Simulation summary

Calculations on Si3As4 in P63/m with PET-OMat-S (machine-learned potential) yield a second-order elastic constant C44 of 22.88 GPa, a Hill-averaged Poisson ratio of 0.340, a longitudinal sound velocity vl (polycrystalline) of 4.503 km s⁻¹, a transverse acoustic velocity vT in polycrystalline form of 2.216 km s⁻¹ and a θD^el of 251.6 K.